Relaxed structures from a DFT study of CH2C(CH2)NH2 adsorbed on Si-terminated NiSi2(111) precovered with 15.6 Si per nm²

They can include metastable forms and reference structures, such as a clean host or a free molecule. Learned potentials proposed many of the starting structures, and made any amorphous part.

A slab (C3H6NNi36Si90), relaxed in rev-vdW-DF2 with the first 54 atoms held:
136
Lattice="11.5344 0 0 -5.7672 9.9891 0 0 0 30" pbc="T T F"
Si 0 2.22 6
Si 3.845 2.22 6
Si 7.69 2.22 6
Si -1.922 5.55 6
Si 1.922 5.55 6
Si 5.767 5.55 6
Si -3.845 8.879 6
Si 0 8.879 6
Si 3.845 8.879 6
Ni 1.922 1.11 6.785
Ni 5.767 1.11 6.785
Ni 9.612 1.11 6.785
Ni 0 4.44 6.785
Ni 3.845 4.44 6.785
Ni 7.69 4.44 6.785
Ni -1.922 7.769 6.785
Ni 1.922 7.769 6.785
Ni 5.767 7.769 6.785
Si 0 0 7.57
Si 3.845 0 7.57
Si 7.69 0 7.57
Si -1.922 3.33 7.57
Si 1.922 3.33 7.57
Si 5.767 3.33 7.57
Si -3.845 6.659 7.57
Si 0 6.659 7.57
Si 3.845 6.659 7.57
Si 1.922 1.11 9.139
Si 5.767 1.11 9.139
Si 9.612 1.11 9.139
Si 0 4.44 9.139
Si 3.845 4.44 9.139
Si 7.69 4.44 9.139
Si -1.922 7.769 9.139
Si 1.922 7.769 9.139
Si 5.767 7.769 9.139
Ni 0 0 9.924
Ni 3.845 0 9.924
Ni 7.69 0 9.924
Ni -1.922 3.33 9.924
Ni 1.922 3.33 9.924
Ni 5.767 3.33 9.924
Ni -3.845 6.659 9.924
Ni 0 6.659 9.924
Ni 3.845 6.659 9.924
Si 0 2.22 10.709
Si 3.845 2.22 10.709
Si 7.69 2.22 10.709
Si -1.922 5.55 10.709
Si 1.922 5.55 10.709
Si 5.767 5.55 10.709
Si -3.845 8.879 10.709
Si 0 8.879 10.709
Si 3.845 8.879 10.709
Si -1.893 3.313 12.299
Si 1.94 3.307 12.29
Si 5.8 3.29 12.269
Si 3.867 6.646 12.282
Si -3.794 6.651 12.269
Si 0.015 6.651 12.267
Si -5.739 9.985 12.29
Si -1.885 9.967 12.254
Si 1.937 9.981 12.267
Ni 5.831 5.513 13.025
Ni 0.035 2.199 13.126
Ni 3.88 2.165 13.062
Ni 7.702 2.197 13.09
Ni 1.922 5.549 13.063
Ni -1.897 5.551 13.09
Ni -3.78 8.876 13.062
Ni 0.017 8.869 13.058
Ni 3.845 8.88 13.063
Si 3.871 4.413 13.678
Si 5.803 7.76 13.678
Si 1.966 1.085 13.9
Si 5.801 1.07 13.908
Si 9.627 1.105 13.901
Si 0.012 4.429 13.901
Si 7.747 4.406 13.876
Si -1.872 7.76 13.908
Si 1.923 7.769 13.854
Si 3.903 2.153 15.421
Si 1.942 5.535 15.419
Si 5.863 5.494 15.366
Si -3.758 8.862 15.421
Si 0.033 8.86 15.414
Si 3.867 8.869 15.419
Si 0.069 2.18 15.515
Si 7.712 2.189 15.459
Si -1.884 5.546 15.459
Ni 3.898 4.406 15.909
Ni 5.823 7.74 15.909
Ni 1.938 7.76 16.22
Ni 2.001 1.064 16.3
Ni 5.814 1.051 16.315
Ni 9.642 1.097 16.289
Ni 0.026 4.42 16.289
Ni 7.77 4.393 16.262
Ni -1.848 7.758 16.315
Si 3.968 6.588 16.652
Si 5.72 3.368 16.848
Si 7.633 6.681 16.848
Si 2.081 3.368 16.86
Si 5.813 9.832 16.859
Si -1.866 3.297 17.042
Si 0.062 6.626 17.026
Si 1.982 9.952 17.026
Si -1.87 9.959 17.075
Si 9.55 1.164 18.739
Si 7.83 4.358 18.733
Si -0.079 4.466 18.739
Si 1.834 7.82 18.665
Si 2.047 1.038 18.764
Si 5.78 0.995 18.764
Si -1.817 7.815 18.765
Si 3.876 6.641 18.933
Si 5.753 3.325 19.203
Si 1.984 3.356 19.229
Si -3.847 6.674 19.203
Si 5.775 9.922 19.229
Si -1.881 3.305 19.834
Si 0.031 6.657 19.757
Si -1.861 9.954 19.845
Si 1.939 9.962 19.755
Si 3.877 4.544 19.986
Si 5.693 7.688 19.985
C 4.036 5.066 21.923
H 2.027 6.715 21.933
C 5.321 7.293 21.923
H 2.888 8.207 21.933
C 4.075 6.528 22.035
N 2.919 7.194 22.093
H 4.955 4.601 22.301
H 6.184 6.73 22.301
H 3.163 4.634 22.432
H 5.258 8.266 22.43

A slab (C3H6NNi36Si90), relaxed in rev-vdW-DF2 with the first 54 atoms held:
136
Lattice="11.5344 0 0 -5.7672 9.9891 0 0 0 30" pbc="T T F"
Si 0 2.22 6
Si 3.845 2.22 6
Si 7.69 2.22 6
Si -1.922 5.55 6
Si 1.922 5.55 6
Si 5.767 5.55 6
Si -3.845 8.879 6
Si 0 8.879 6
Si 3.845 8.879 6
Ni 1.922 1.11 6.785
Ni 5.767 1.11 6.785
Ni 9.612 1.11 6.785
Ni 0 4.44 6.785
Ni 3.845 4.44 6.785
Ni 7.69 4.44 6.785
Ni -1.922 7.769 6.785
Ni 1.922 7.769 6.785
Ni 5.767 7.769 6.785
Si 0 0 7.57
Si 3.845 0 7.57
Si 7.69 0 7.57
Si -1.922 3.33 7.57
Si 1.922 3.33 7.57
Si 5.767 3.33 7.57
Si -3.845 6.659 7.57
Si 0 6.659 7.57
Si 3.845 6.659 7.57
Si 1.922 1.11 9.139
Si 5.767 1.11 9.139
Si 9.612 1.11 9.139
Si 0 4.44 9.139
Si 3.845 4.44 9.139
Si 7.69 4.44 9.139
Si -1.922 7.769 9.139
Si 1.922 7.769 9.139
Si 5.767 7.769 9.139
Ni 0 0 9.924
Ni 3.845 0 9.924
Ni 7.69 0 9.924
Ni -1.922 3.33 9.924
Ni 1.922 3.33 9.924
Ni 5.767 3.33 9.924
Ni -3.845 6.659 9.924
Ni 0 6.659 9.924
Ni 3.845 6.659 9.924
Si 0 2.22 10.709
Si 3.845 2.22 10.709
Si 7.69 2.22 10.709
Si -1.922 5.55 10.709
Si 1.922 5.55 10.709
Si 5.767 5.55 10.709
Si -3.845 8.879 10.709
Si 0 8.879 10.709
Si 3.845 8.879 10.709
Si -1.898 3.315 12.286
Si 1.94 3.31 12.279
Si 5.795 3.313 12.279
Si 0.017 6.65 12.265
Si -3.807 6.654 12.261
Si 3.869 6.653 12.28
Si -5.744 9.975 12.286
Si -1.898 9.961 12.258
Si 1.946 9.974 12.286
Ni 0.029 2.204 13.094
Ni 3.865 2.17 13.055
Ni 7.707 2.209 13.097
Ni -1.9 5.549 13.06
Ni 1.928 5.545 13.059
Ni 5.82 5.557 13.056
Ni -3.809 8.861 13.058
Ni 0.009 8.86 13.06
Ni 3.872 8.861 13.093
Si 3.876 4.421 13.693
Si 1.946 1.074 13.879
Si 5.794 1.075 13.873
Si 9.634 1.097 13.893
Si 0.006 4.432 13.862
Si 7.734 4.433 13.871
Si -1.899 7.755 13.893
Si 1.929 7.767 13.859
Si 5.812 7.769 13.875
Si 3.89 2.158 15.401
Si -1.885 5.54 15.414
Si 1.937 5.539 15.403
Si 5.846 5.542 15.401
Si -3.792 8.852 15.411
Si 0.021 8.853 15.413
Si 0.049 2.198 15.456
Si 7.709 2.209 15.458
Si 3.886 8.846 15.454
Ni 3.908 4.402 15.932
Ni 0.017 4.425 16.231
Ni 1.935 7.763 16.225
Ni 5.842 7.764 16.247
Ni 1.965 1.053 16.256
Ni 5.805 1.061 16.259
Ni 9.648 1.085 16.261
Ni 7.755 4.433 16.257
Ni -1.882 7.741 16.283
Si 2.055 3.352 16.789
Si 3.891 6.539 16.764
Si 5.734 3.352 16.862
Si -1.878 3.301 17.003
Si -3.81 6.637 17.02
Si 0.046 6.63 16.999
Si -5.732 9.97 17.012
Si -1.885 9.964 17.012
Si 1.964 9.964 17.002
Si 1.934 1.01 18.705
Si 5.758 1.034 18.664
Si 9.606 1.115 18.683
Si -0.093 4.497 18.669
Si 7.756 4.482 18.654
Si -1.936 7.755 18.683
Si 1.808 7.842 18.665
Si 5.866 7.833 18.7
Si 1.939 3.354 19.131
Si 3.828 6.676 19.092
Si 5.825 3.3 19.385
Si 0.001 0.015 19.714
Si 7.679 0.008 19.676
Si -1.923 3.339 19.671
Si -3.809 6.657 19.701
Si -0.037 6.678 19.682
Si -1.903 9.924 19.685
Si 3.836 4.49 19.917
C 6.218 3.129 21.501
H 6.801 2.215 21.667
H 6.8 4.045 21.661
C 4.093 4.385 21.874
C 4.895 3.158 22.023
H 4.709 1.123 22.231
H 4.665 5.281 22.152
N 4.265 2.029 22.376
H 3.136 4.368 22.414
H 3.252 2.013 22.474

A slab (C3H6NNi36Si90), relaxed in rev-vdW-DF2 with the first 54 atoms held:
136
Lattice="11.5344 0 0 -5.7672 9.9891 0 0 0 30" pbc="T T F"
Si 0 2.22 6
Si 3.845 2.22 6
Si 7.69 2.22 6
Si -1.922 5.55 6
Si 1.922 5.55 6
Si 5.767 5.55 6
Si -3.845 8.879 6
Si 0 8.879 6
Si 3.845 8.879 6
Ni 1.922 1.11 6.785
Ni 5.767 1.11 6.785
Ni 9.612 1.11 6.785
Ni 0 4.44 6.785
Ni 3.845 4.44 6.785
Ni 7.69 4.44 6.785
Ni -1.922 7.769 6.785
Ni 1.922 7.769 6.785
Ni 5.767 7.769 6.785
Si 0 0 7.57
Si 3.845 0 7.57
Si 7.69 0 7.57
Si -1.922 3.33 7.57
Si 1.922 3.33 7.57
Si 5.767 3.33 7.57
Si -3.845 6.659 7.57
Si 0 6.659 7.57
Si 3.845 6.659 7.57
Si 1.922 1.11 9.139
Si 5.767 1.11 9.139
Si 9.612 1.11 9.139
Si 0 4.44 9.139
Si 3.845 4.44 9.139
Si 7.69 4.44 9.139
Si -1.922 7.769 9.139
Si 1.922 7.769 9.139
Si 5.767 7.769 9.139
Ni 0 0 9.924
Ni 3.845 0 9.924
Ni 7.69 0 9.924
Ni -1.922 3.33 9.924
Ni 1.922 3.33 9.924
Ni 5.767 3.33 9.924
Ni -3.845 6.659 9.924
Ni 0 6.659 9.924
Ni 3.845 6.659 9.924
Si 0 2.22 10.709
Si 3.845 2.22 10.709
Si 7.69 2.22 10.709
Si -1.922 5.55 10.709
Si 1.922 5.55 10.709
Si 5.767 5.55 10.709
Si -3.845 8.879 10.709
Si 0 8.879 10.709
Si 3.845 8.879 10.709
Si -1.907 3.322 12.259
Si 1.947 3.327 12.279
Si 5.808 3.324 12.262
Si -3.818 6.629 12.261
Si 0.024 6.644 12.286
Si 3.871 6.645 12.287
Si -5.752 9.97 12.279
Si -1.892 9.971 12.281
Si 1.948 9.974 12.285
Ni -0.003 2.222 13.055
Ni 3.901 2.228 13.056
Ni 7.718 2.22 13.056
Ni -1.911 5.526 13.059
Ni 1.951 5.533 13.096
Ni 5.808 5.529 13.06
Ni -3.824 8.828 13.058
Ni 0.019 8.867 13.097
Ni 3.874 8.864 13.096
Si 1.947 1.097 13.659
Si 5.819 1.105 13.864
Si 9.618 1.101 13.869
Si 0.009 4.441 13.868
Si 3.893 4.443 13.875
Si 7.718 4.421 13.898
Si -1.893 7.728 13.869
Si 5.789 7.729 13.879
Si 1.946 7.756 13.899
Si 0.002 2.219 15.401
Si 3.926 2.221 15.399
Si 7.737 2.211 15.41
Si -1.899 5.515 15.415
Si 5.829 5.519 15.417
Si -3.806 8.812 15.403
Si 1.967 5.516 15.459
Si 0.025 8.862 15.456
Si 3.895 8.856 15.46
Ni 1.967 1.087 15.886
Ni 5.843 1.105 16.236
Ni 9.629 1.091 16.247
Ni 0.017 4.437 16.244
Ni -1.886 7.707 16.245
Ni 3.924 4.435 16.25
Ni 7.735 4.405 16.29
Ni 1.958 7.745 16.272
Ni 5.81 7.711 16.258
Si 0.14 0.027 16.782
Si 3.799 0.027 16.76
Si 1.97 3.203 16.764
Si -1.871 3.298 17.021
Si 5.809 3.299 17.023
Si -3.803 6.631 17.027
Si 0.041 6.639 17.014
Si 3.882 6.639 17.023
Si 1.964 9.961 17.012
Si 5.901 1.152 18.671
Si 9.559 1.151 18.692
Si 7.715 4.432 18.697
Si -0.06 4.5 18.694
Si 3.97 4.486 18.703
Si -1.88 7.664 18.687
Si 5.807 7.665 18.71
Si 1.952 7.767 18.693
Si 0.077 0.019 19.123
Si 3.873 0.01 19.113
Si 1.952 3.292 19.097
Si -1.921 3.344 19.689
Si 5.842 3.331 19.708
Si -3.793 6.609 19.698
Si 0.041 6.657 19.717
Si 3.881 6.657 19.718
Si 1.965 9.984 19.707
Si 1.974 1.114 19.992
N -1.452 9.761 21.645
H -0.889 8.924 21.815
H 4.842 0.619 21.874
C 2.227 0.979 21.903
H 2.79 1.871 22.226
C -2.77 9.712 22.158
H 1.262 0.973 22.427
C -3.31 8.574 22.628
H -2.719 7.665 22.743
H -4.361 8.532 22.906

A slab (C3H6NNi36Si90), relaxed in rev-vdW-DF2 with the first 54 atoms held:
136
Lattice="11.5344 0 0 -5.7672 9.9891 0 0 0 30" pbc="T T F"
Si 0 2.22 6
Si 3.845 2.22 6
Si 7.69 2.22 6
Si -1.922 5.55 6
Si 1.922 5.55 6
Si 5.767 5.55 6
Si -3.845 8.879 6
Si 0 8.879 6
Si 3.845 8.879 6
Ni 1.922 1.11 6.785
Ni 5.767 1.11 6.785
Ni 9.612 1.11 6.785
Ni 0 4.44 6.785
Ni 3.845 4.44 6.785
Ni 7.69 4.44 6.785
Ni -1.922 7.769 6.785
Ni 1.922 7.769 6.785
Ni 5.767 7.769 6.785
Si 0 0 7.57
Si 3.845 0 7.57
Si 7.69 0 7.57
Si -1.922 3.33 7.57
Si 1.922 3.33 7.57
Si 5.767 3.33 7.57
Si -3.845 6.659 7.57
Si 0 6.659 7.57
Si 3.845 6.659 7.57
Si 1.922 1.11 9.139
Si 5.767 1.11 9.139
Si 9.612 1.11 9.139
Si 0 4.44 9.139
Si 3.845 4.44 9.139
Si 7.69 4.44 9.139
Si -1.922 7.769 9.139
Si 1.922 7.769 9.139
Si 5.767 7.769 9.139
Ni 0 0 9.924
Ni 3.845 0 9.924
Ni 7.69 0 9.924
Ni -1.922 3.33 9.924
Ni 1.922 3.33 9.924
Ni 5.767 3.33 9.924
Ni -3.845 6.659 9.924
Ni 0 6.659 9.924
Ni 3.845 6.659 9.924
Si 0 2.22 10.709
Si 3.845 2.22 10.709
Si 7.69 2.22 10.709
Si -1.922 5.55 10.709
Si 1.922 5.55 10.709
Si 5.767 5.55 10.709
Si -3.845 8.879 10.709
Si 0 8.879 10.709
Si 3.845 8.879 10.709
Si -1.909 3.323 12.26
Si 1.947 3.324 12.279
Si 5.802 3.321 12.266
Si -3.821 6.632 12.259
Si 0.025 6.645 12.286
Si 3.87 6.644 12.287
Si -5.749 9.972 12.277
Si -1.893 9.97 12.281
Si 1.947 9.973 12.286
Ni -0.001 2.224 13.05
Ni 3.89 2.22 13.062
Ni 7.716 2.217 13.06
Ni -1.911 5.533 13.059
Ni 1.948 5.531 13.094
Ni 5.807 5.53 13.062
Ni -3.822 8.832 13.054
Ni 0.018 8.865 13.096
Ni 3.877 8.865 13.096
Si 1.939 1.093 13.694
Si 5.814 1.103 13.867
Si 9.622 1.102 13.865
Si 0.007 4.437 13.865
Si 3.891 4.439 13.87
Si 7.72 4.423 13.893
Si -1.898 7.735 13.876
Si 5.791 7.734 13.881
Si 1.95 7.756 13.893
Si 0.006 2.207 15.395
Si 3.914 2.211 15.406
Si 7.732 2.208 15.414
Si -1.896 5.523 15.409
Si 5.826 5.522 15.416
Si -3.815 8.819 15.402
Si 1.964 5.515 15.455
Si 0.028 8.857 15.458
Si 3.907 8.866 15.458
Ni 1.955 1.075 15.932
Ni 5.833 1.096 16.238
Ni 9.634 1.097 16.246
Ni 0.014 4.436 16.232
Ni 3.924 4.43 16.241
Ni 7.74 4.408 16.284
Ni -1.884 7.717 16.251
Ni 1.971 7.744 16.259
Ni 5.812 7.716 16.27
Si 3.8 0.021 16.803
Si 1.962 3.209 16.763
Si 0.128 0.025 16.866
Si -1.866 3.304 17.012
Si 5.812 3.299 17.008
Si -3.795 6.632 17.014
Si 0.047 6.64 17.004
Si 3.884 6.633 17.009
Si 1.963 9.96 17
Si 9.548 1.154 18.646
Si 5.864 1.167 18.673
Si 7.713 4.426 18.686
Si -0.089 4.505 18.685
Si 3.973 4.5 18.681
Si -1.926 7.679 18.695
Si 5.788 7.689 18.676
Si 1.932 7.772 18.682
Si 1.952 3.342 19.09
Si 3.847 0.023 19.158
Si 5.721 9.966 19.374
Si 7.706 0.01 19.667
Si 5.827 3.347 19.705
Si 9.599 3.328 19.69
Si 7.694 6.597 19.69
Si 0.011 6.673 19.691
Si 3.871 6.662 19.69
Si 1.94 1.161 19.925
C 5.308 9.804 21.5
H 10.495 0.734 21.646
H 4.722 8.892 21.659
C 1.667 1.065 21.88
C -4.908 9.831 22.029
H 1.096 1.965 22.148
H 6.806 7.796 22.249
H 2.619 1.046 22.428
N -4.283 8.702 22.392
H -3.27 8.684 22.493

A slab (Ni36Si90), relaxed in rev-vdW-DF2 with the first 54 atoms held:
126
Lattice="11.5344 0 0 -5.7672 9.9891 0 0 0 30" pbc="T T F"
Si 0 2.22 6
Si 3.845 2.22 6
Si 7.69 2.22 6
Si -1.922 5.55 6
Si 1.922 5.55 6
Si 5.767 5.55 6
Si -3.845 8.879 6
Si 0 8.879 6
Si 3.845 8.879 6
Ni 1.922 1.11 6.785
Ni 5.767 1.11 6.785
Ni 9.612 1.11 6.785
Ni 0 4.44 6.785
Ni 3.845 4.44 6.785
Ni 7.69 4.44 6.785
Ni -1.922 7.769 6.785
Ni 1.922 7.769 6.785
Ni 5.767 7.769 6.785
Si 0 0 7.57
Si 3.845 0 7.57
Si 7.69 0 7.57
Si -1.922 3.33 7.57
Si 1.922 3.33 7.57
Si 5.767 3.33 7.57
Si -3.845 6.659 7.57
Si 0 6.659 7.57
Si 3.845 6.659 7.57
Si 1.922 1.11 9.139
Si 5.767 1.11 9.139
Si 9.612 1.11 9.139
Si 0 4.44 9.139
Si 3.845 4.44 9.139
Si 7.69 4.44 9.139
Si -1.922 7.769 9.139
Si 1.922 7.769 9.139
Si 5.767 7.769 9.139
Ni 0 0 9.924
Ni 3.845 0 9.924
Ni 7.69 0 9.924
Ni -1.922 3.33 9.924
Ni 1.922 3.33 9.924
Ni 5.767 3.33 9.924
Ni -3.845 6.659 9.924
Ni 0 6.659 9.924
Ni 3.845 6.659 9.924
Si 0 2.22 10.709
Si 3.845 2.22 10.709
Si 7.69 2.22 10.709
Si -1.922 5.55 10.709
Si 1.922 5.55 10.709
Si 5.767 5.55 10.709
Si -3.845 8.879 10.709
Si 0 8.879 10.709
Si 3.845 8.879 10.709
Si -1.891 3.312 12.3
Si 1.943 3.312 12.288
Si 5.808 3.291 12.265
Si -3.791 6.644 12.265
Si 0.017 6.649 12.273
Si 3.867 6.646 12.273
Si -5.742 9.981 12.288
Si -1.876 9.962 12.262
Si 1.94 9.98 12.273
Ni 3.885 2.17 13.05
Ni 5.833 5.511 13.008
Ni -3.782 8.87 13.05
Ni 0.035 2.2 13.115
Ni 7.711 2.198 13.092
Ni -1.893 5.542 13.092
Ni 1.926 5.552 13.061
Ni 0.032 8.861 13.072
Ni 3.845 8.875 13.06
Si 3.875 4.42 13.682
Si 5.8 7.753 13.682
Si 1.97 1.082 13.866
Si 5.804 1.071 13.892
Si 9.629 1.092 13.887
Si 0.024 4.434 13.887
Si 7.74 4.41 13.87
Si -1.87 7.757 13.892
Si 1.938 7.76 13.886
Si 5.861 5.495 15.346
Si 3.912 2.162 15.402
Si 1.966 5.551 15.424
Si -3.761 8.85 15.402
Si 3.865 8.84 15.424
Si 0.062 2.184 15.486
Si 7.726 2.184 15.467
Si -1.874 5.536 15.467
Si 0.06 8.844 15.451
Ni 3.908 4.426 15.91
Ni 5.811 7.721 15.91
Ni 1.996 1.067 16.237
Ni 9.654 1.085 16.248
Ni 0.043 4.416 16.248
Ni 5.819 1.058 16.273
Ni 7.771 4.393 16.253
Ni 1.98 7.736 16.272
Ni -1.852 7.75 16.274
Si 2.083 3.358 16.784
Si 5.723 3.372 16.83
Si 4.007 6.566 16.841
Si 7.631 6.676 16.83
Si 5.823 9.835 16.784
Si -1.861 3.294 17.028
Si 0.069 6.622 17.039
Si 1.989 9.948 17.039
Si -1.879 9.964 17.07
Si 2.01 1.059 18.734
Si 5.82 1.058 18.719
Si 9.648 1.094 18.712
Si 0.031 4.416 18.713
Si 7.752 4.403 18.732
Si -1.851 7.749 18.719
Si 2.011 7.718 18.722
Si 2.176 3.406 19.128
Si 5.828 9.731 19.127
Si 5.627 3.394 19.179
Si 4.061 6.534 19.226
Si 7.564 6.748 19.179
Si -1.877 3.303 19.645
Si 0.062 6.642 19.635
Si 1.968 9.944 19.633
Si -1.84 9.941 19.678
Si 3.87 4.452 20.429
Si 5.769 7.741 20.429
